Calculated properties

With DFT (LDA), we obtain for a 2D slab of ZrSeTe (parallel-stacked bilayer, Se on top of Zr) a computed band gap of 0.00 eV.
Calculations on AlInB2Sb4 (space group No. 115) ((1,1) superlattice) with DFT-r2SCAN yield a computed band gap of 0.00 eV.
Calculations on a sheet of PbBr2 (two layers, parallel, Br over a deeper Br) with r2SCAN+rVV10 yield a computed band gap of 3.01 eV.
Calculations on Li3OCl (space group Pm-3m) with HSE06@PBE yield a computed band gap of 6.49 eV.